First-principles data

Crystal & Case & Method & Remark & Activation energy for reaction out of the adsorbed state from the Arrhenius equation at 250 °C [eV] & log10(k/s⁻¹) from the adsorbed state at 250 °C & log10 of the rate constant of the reverse reaction in s⁻¹ at 250 °C & log10 of the reaction probability per surface collision at 250 °C \\
\hline
methylated amorphous SiO2 with 2.8 × 10¹⁴ Si-CH3/cm² and 1.4 × 10¹⁴ OH/cm² (SiOCH model) & reaction C4H10O3P* + H2 → BuPO3H2 + H* at a full inhibitor layer of butylphosphonic acid (bound by BuPO3H2 + OH* → PC4H10O3* + H2O; 0.7 per nm²), 1.45 nm² cell, gas at 10 Pa & transition-state theory on rev-vdW-DF2//r2SCAN+rVV10 & r2SCAN+rVV10 missed its lab check on layers' densities and losses; one patch of a glass that a learned potential made; the slab may have a lower form & 1.56 & -4.7 & 6.6 & -18.0 \\